DFT results

formula & space group & system & theory & remark & result & measured \\
\hline
wurtzite MgSe & - & +2% isotropic strain within the (0001) plane & DFT-r2SCAN & - & lowest zone-center optical phonon frequency (negative if imaginary) 64.05 cm^-1; average electronic part of the relative permittivity 4.242; orientationally averaged refractive index in the long-wavelength limit 2.060; birefringence Δn (ne − no) 0.024 & unstrained MgSe (rock salt, Fm-3m): refractive index = 2.44 (at 589 nm); unstrained MgSe (rock-salt, Fm-3m): electronic permittivity = 5.95 \\
Ca3Ga3Ge2SbO14 & P321, trigonal & - & DFT-r2SCAN & - & calculated minimum vertical band gap 4.071 eV & - \\
Cd3Hg2STe4 & R3m, rhombohedral & - & Stillinger-Weber (force field) & without LO-TO splitting & ω_max(Γ) 329 cm^-1 & - \\
B2NP & P3m1, trigonal & - & DFT-HSE06 & without LO-TO splitting & ω_max(Γ) 1012 cm^-1 & - \\
YNi2SiAs & Fmm2, orthorhombic & - & DFT-r2SCAN & - & unit-cell edge length a 5.595 Å; unit cell dimension b 5.606 Å; lattice constant c 9.710 Å; calculated density 6.745 g/cm3; average distance from each atom to its closest neighbor 2.441 Å; average distance d_avg from As to the 5 nearest atoms 2.386 Å & - \\
RbSbF6 & Fm-3m, cubic & - & DD-PBE0 & - & calculated minimum vertical band gap 13.34 eV & - \\
La2SbTe & R-3m, rhombohedral & - & SG4 & - & N(E) within ~0.2 eV of EF 0.445 states/eV per atom; average band velocity magnitude at EF 6.077 10⁵ m/s; intraband plasma frequency ωp (isotropic average) 4.013 eV; Drude ħω_p (ab-plane component) 3.961 eV; bare c-axis plasma frequency ωp,c 4.116 eV; product of resistivity and electron mean free path, averaged over directions 20.90 10⁻¹⁶ Ω m² & - \\
Sn2HfSiO6 & R3, rhombohedral & - & rVV10 & - & mean atomic volume 16 Å³ per atom & - \\